Computed values

Formula  Symmetry  System  Method  Remark  Result
α-Al2O3  -  Li dopant on an Al site (Li_Al), M_tot = 0 μ_B at q = 0, M_tot = 1 μ_B at q = -1  DD-r2SCAN  -  mass-weighted displacement ΔQ between the charge states (0/-1) 4.90 amu^½ Å; largest displacement of an atom between the charge states (0/-1) 0.84 Å
m-ZrO2  -  Mn dopant on a Zr site (Mn_Zr), charge +2, spin 1/2, about C1 symmetry, nucleus: O with 1 Mn at 1.84 Å and 2 Zr at 2.11 to 2.19 Å, 1.84 Å from the atom with the most spin  HSE06 hybrid DFT  the ground state is unsure; may be spin-contaminated  principal ¹⁷O hyperfine value (smallest in size) -10.1 MHz; principal ¹⁷O hyperfine value (middle in size) -12.2 MHz; principal ¹⁷O hyperfine value (largest in size) 32.2 MHz; core-polarization part of the isotropic ¹⁷O hyperfine coupling 0.59 MHz
Si(001)-(2×1) with SB steps having rebonded edges and Cl passivation away from the reaction site  -  reaction Br* + H* → HBr(g) (recombinative desorption) at two neighbouring rebonded atoms at a step's foot (Ge-Br and Ge-H), A = 4.73 nm² per surface cell  rev-vdW-DF2//r2SCAN+rVV10  not checked against measurements  reaction energy (to the separated products) 2.32 eV
O-deficient site (V_O) with added F close to the a-ZrO2/a-SiO2 interface  -  1.2 Å into the a-ZrO2 from interface 1  r2SCAN meta-GGA  one site in one model; includes a wider rearrangement of the stack; its depth differs with its charge; not checked against measurements  binding energy (positive if bound) relative to a free F atom (charge +1 before and after) 7.39 eV; binding energy (positive if bound) relative to a free F atom (Fermi level at the CBM of amorphous ZrO2) 6.43 eV
Re at the Mo(110)/N-terminated wurtzite AlN(000-1) coincidence interface  -  solute coverage 1 atom per 0.84 nm², 6:5 coincidence cell, 19.5° rotation, AlN strained 1.4% and -0.6%  r2SCAN meta-GGA  this method missed its lab check; an idealized interface, with no sites tried inside the AlN; includes a transfer of charge that parted faces wouldn't have  Rice-Wang change in the work of separation per solute atom (negative if embrittling) (solute on the AlN fracture surface) 0.03 eV; change in the work of separation per area (solute on the AlN fracture surface) 0.01 J/m²
pristine Rh(111)  -  ordered monolayer of the carboxylic acid C7H6O2 (R-COOH → RCOO* + ½ H2, R = phenyl), coverage 4.02 molecules nm⁻², 2 per surface cell  optB88-vdW on rev-vdW-DF2 geometries  not checked against measurements; noisy by about 0.05 eV  work function of the uncoated surface 5.45 eV
MoO2Br2* + Si* → MoO2Br* + SiBr* step on Si-terminated Mo3Si(110) bearing a Si precoverage of 17.7 atoms per nm²  -  in-plane cell area 1.35 nm²  rev-vdW-DF2  this method puts whole depositions too far uphill; the surface itself rearranges; an adsorbed state may be short-lived; the search may have missed a lower arrangement of the layer  reaction energy (each species adsorbed separately) -0.59 eV
Ge-I  -  Cr on a lattice site (Cr_Ge), at the measured lattice, charge 0, spin 1, about Td symmetry, nucleus: Ge with 4 Ge at 2.45 Å, 6.21 Å from the atom with the most spin, mean of 12 alike  r2SCAN on HSE06 geometries  may be spin-contaminated  net spin on the atom (in its Voronoi cell) -0.015 electrons
bare Ru(0001)  -  band of the antisymmetric Mo-Cl stretch of Cl bonded to Mo and Ru (one mode per cell) at the reacting site after the step MoCl3* → MoCl2* + Cl* (earlier: MoCl5 dissociates at its bond to Cl, then the fragment gives Cl to the face), 1.0 nm² cell  DFT (PBEsol)  other bonds also changed, which the equation doesn't show; the product may have lower forms  mean length of the stretching bonds 2.335 Å
OH-terminated α-cristobalite SiO2(101) with 4.9 single Si-OH groups per nm²  -  band of the bend of OH bonded to Si (mixed with the Si-O stretch of OH bonded to Si; motion of the slab's own bonds; the higher in wavenumber of 2 such; one mode per cell) at the reacting site before the step Ga-O-H* + HfCl4 → Ga-O-HfCl3* + HCl (earlier: GaMe3 binds at O-H and loses Me as CH4, then H2O replaces the grafted group's Me with OH, releasing CH4 (twice)), in-plane cell area of 1.6 nm²  r2SCAN+rVV10  not checked against measurements  infrared intensity (per cell, field normal to the surface) 310 km/mol
initially bare Al(111), then modified (added H: 29.0 per nm²)  -  recoil ejection of Al from the surface, kick along the outward normal to the Al atom, which has 6 Al-H and 1 Al-Al bonds to the surface and lies 1.93 Å below the highest atom, 0.83 nm² cell at 0 K  r2SCAN+rVV10 on r2SCAN geometries  the same calculation in r2SCAN missed its lab check on differences between elements' cohesive energies  frozen-atom removal energy (to take neutral Al far away with every atom frozen) 7.66 eV
rock-salt PbSe  Fm-3m  interstitial H  r2SCAN+rVV10 with HSE06 band edges  a charge may not be stable; spin-orbit coupling matters here, and is left out; this method missed its lab check  transition level above valence band (+1/-1) 0.61 eV; transition level below conduction band (+1/-1) 0.11 eV
amorphous gallium zinc oxide with an atomic Ga:Zn ratio of 1:1  -  O atom (bonded to 3 Ga at 1.87 to 1.92 Å), defect-free, melt-quenched sample 3  HSE06 on r2SCAN geometries  such values missed their lab check; a learned potential made the glass  quadrupole coupling C_Q of ¹⁷O 6.12 MHz
amorphous mixed oxide of indium, gallium and zinc in the atomic proportions 3:2:1  -  Ga atom (bonded to 5 O at 1.87 to 1.99 Å), defect-free, melt-quenched sample 8  r2SCAN meta-GGA  such values missed their lab check; a learned potential made the glass  quadrupole coupling C_Q of ⁷¹Ga -13.9 MHz; field-gradient asymmetry η 0.15
fourth transition state in the aqueous cleavage of the Si-N bond of Si(OSiH3)2(NH2)-NHSiH3 (a cluster model of silicon oxynitride) by HF with H3PO4  -  3 further explicit waters, etchant at 1 mol/L, its parts already together, associative path; at this point: Si-O breaks  B3LYP-D4/C-PCM  -  Si-N distance (bond to the leaving group) 1.939 Å; magnitude of the imaginary frequency 54 cm-1
fluorinated rutile SnO2(110), with 9.3 F per nm²  -  reaction Sn* + CO(g) → Sn(CO)* at a top Sn atom (originally bonded to 5 O and 1 F), 1.29 nm² cell  ωB97M-V//r2SCAN+rVV10  not checked against measurements; a state may be metastable; sensitive to the slab's thickness  reaction energy of the ligand's uptake 1.34 eV
amorphous Ga2O3  -  Ga atom (neighbours O at 1.86, 1.88, 1.99 and 2.02 Å; nearest metal Ga at 2.67 Å; 5.07 Å from the defect) with the most spin in its sphere at an O vacancy (charge +1; the missing O was bonded to 3 Ga; nearest metals Ga at 1.9 Å, Ga at 2.2 Å, Ga at 3.1 Å, Ga at 3.1 Å and Ga at 3.2 Å)  LAK on r2SCAN geometries  a learned potential made the glass; this form is never the stable one in HSE06  net s spin on the atom (in its PAW sphere) 0.049 electrons; net p spin on the atom (in its PAW sphere) 0.062 electrons; net d spin on the atom (in its PAW sphere) 0.018 electrons
Cl/Si(100)-(2×1) (1 ML, one Cl per dimer atom)  -  surface Cl atom (bonded to C of the adsorbate; 2.0 Å above the adsorbate-free surface's top heavy atom) beside reacted C2H2 (turned into C2H2Cl (with Cl from the slab, on Si)), coverage = 0.85/nm2  HSE06 ΔSCF on r2SCAN+rVV10 geometries  other products may be lower  core-level Cl 2p3/2 binding energy (from the vacuum level of the adsorbate-free surface, calibrated to one measured line) 205.22 eV
Al(CH3)Cl2* → AlCl2* + CH3* on the Al/Cu-terminated θ-CuAl2(101) surface  -  -  RPBE//rev-vdW-DF2  this method puts whole depositions too far uphill  reaction energy (each species adsorbed separately) 0.14 eV
reaction Rh(CH2CHCH2)(CO)2* → Rh(CH2CCH2)(CO)2* + H* on Si-terminated MnP-type RhSi(011) (axes b < a < c) precovered with 3.8 N(CH3)2 per nm²  -  in-plane cell area 1.58 nm²  r2SCAN+rVV10//rev-vdW-DF2  the same calculation in rev-vdW-DF2 missed its lab check on clean surfaces' barriers; the barrier may be too low, as DFT didn't follow the whole path  activation barrier from the adsorbed reactant 1.91 eV; energy of the transition state relative to the gas-phase reactant -0.70 eV; energy of the transition state less that on the clean surface, both relative to the gas 0.49 eV
CH3CCH on the Si/Ti-terminated (0001) surface of Ti5Si3  -  -  RPBE//rev-vdW-DF2  the same calculation in rev-vdW-DF2 missed its lab check on binding energies; the program warned about an electronic state  harmonic free energy of adsorption at 10 Pa (200 °C) -1.81 eV; harmonic free energy of adsorption at 10 Pa (300 °C) -1.53 eV; harmonic free energy of adsorption at 10 Pa (400 °C) -1.25 eV
adlayer of atomic Cl on Al-terminated D023-ZrAl3(110)  -  in-plane cell area 1.47 nm²  rev-vdW-DF2  -  work function (0.7 per nm²) 4.30 eV; mean Bader charge per adsorbate (0.7 per nm²) -0.88 e; work function (2.7 per nm²) 4.62 eV; mean Bader charge per adsorbate (2.7 per nm²) -0.88 e; work function (4.1 per nm²) 4.81 eV; mean Bader charge per adsorbate (4.1 per nm²) -0.87 e
a single Bi adatom on bare TaC(100)  -  unreacted with the surface  r2SCAN+rVV10  this method missed its lab check  binding energy against the free atom (positive if bound) 2.92 eV
methyl-terminated OSG (SiCOH) with Me/Si = 1.0 (Si22C22O33H66 cell)  -  reaction Si-CH3 + CH3OH → Si-OCH3 + CH4 of one molecule with one Si-CH3 bond, representative scissile bond of 1.86 Å, attacked Si center bearing 2 O and 2 C, departing C bearing 3 H and 1 Si, angled 110°, 111° and 112° from that bond  r2SCAN+rVV10  barely checked against measurements; the glass is a bond-switching model; probably about 0.2 eV too low, to judge by coupled cluster on molecules  transition-state energy (relative to the free gas and the empty glass) 1.92 eV; activation barrier (from the molecule's lowest state beside the bond) 2.22 eV
surface step H2* → 2 H* over mixed Al/Ni-terminated NiAl(110) carrying 4.3 N(CH3)2 per nm²  -  in-plane cell area 0.94 nm²  RPBE//rev-vdW-DF2  not checked against measurements  reaction energy (each species adsorbed separately) -0.56 eV
Ti in place of Sc at the Al3Sc(111)/2L graphene coincidence interface  -  area per solute 0.87 nm², commensurate at 3:16 surface cells, twist angle of 30°, in-plane strains of 1.8% and 1.8% in the graphene  RPBE+D4  not checked against measurements; an idealized interface, with no sites tried inside the graphene  segregation energy from a substitutional site in bulk Al3Sc (negative if bound) (most stable site) -0.16 eV
Y2Si2O7 in the amorphous state  -  one He atom, at one cell's bottleneck, in a ring of 3 Y, 1 Si and 4 O atoms, centred 1.77 Å from the nearest atom of the undisturbed glass, closest contact He to O 2.12 Å  rev-vdW-DF2 on r2SCAN+rVV10 geometries  not checked against measurements; a learned potential made the glass; bonds of the glass change  barrier to permeation (highest point of the easiest path through the glass, relative to the free gas) 1.04 eV; barrier to diffusion (highest point of the easiest path through the glass, relative to the lowest site) 0.97 eV
In2O3 in the amorphous state  -  In atom (with a share of the trapped electrons; neighbours O at 2.11, 2.12, 2.15 and 2.35 Å; nearest metal In at 3.05 Å; 4.42 Å from the defect) at interstitial H (charge -1; as a hydroxyl; nearest metals In at 2.6 Å, In at 2.7 Å, In at 2.8 Å, In at 2.8 Å and In at 2.9 Å)  HSE06 on r2SCAN geometries  such values missed their lab check, which had only other elements; a learned potential made the glass; metals trap two of the electrons, and in HSE06 such forms are almost never as stable as charge +1; includes a lasting rearrangement of the glass  quadrupole coupling C_Q of ¹¹⁵In -243 MHz; field-gradient asymmetry η 0.51
Ru2Al3  I4/mmm  antisite disorder, long-range order parameter 0.00, where 1 is ordered and 0 random, begun with parallel moments  DFT (PBEsol)  the lattice partly rebuilt itself on relaxing; a cell changed shape, which a film might not allow; relaxed without spin  shortest distance from Ru to the nearest Ru 2.52 Å; shortest distance from Ru to the nearest Al 2.35 Å; shortest distance from Al to the nearest Al 2.44 Å
the reaction SiF(CH3)3* → SiF(CH3)2* + CH3* on Pt(111)  -  -  RPBE//rev-vdW-DF2  the reactant is unbound in this method, so this means little  activation barrier from the adsorbed reactant 1.44 eV
amorphous In-Ga-Zn oxide (In:Ga:Zn = 2:1:3)  -  Ga atom (bonded to 3 O; to 4 O without the defect; 1.34 Å from the defect) at an O vacancy with one H 3.6 Å away (charge -1; as H on metal; the missing O was bonded to 1 In, 2 Ga and 1 Zn; the metals nearest to the vacant site are Ga at 1.3 Å, In at 1.7 Å, Zn at 2.7 Å, Ga at 3.1 Å and Zn at 3.3 Å)  r2SCAN meta-GGA  such values missed their lab check; a learned potential made the glass; metals trap two of the electrons, and in HSE06 such forms are almost never as stable as charge +1  quadrupole coupling C_Q of ⁷¹Ga 17.4 MHz; field-gradient asymmetry η 0.85
oxygen vacancy (V_O) in the vicinity of the SiO2/Si(110) interface  -  at a depth of 2.6 Å in amorphous SiO2 from interface 2, 2-fold coordinated by Si  HSE06 hybrid DFT  one site in one model; the carrier is trapped on other atoms nearby; its rebonding leaves an atom further out short of a bond  shortest distance across the vacancy, Si-Si (charge state +1) 4.95 Å; largest Hirshfeld spin of one atom, on Si (charge state +1) 0.53 μB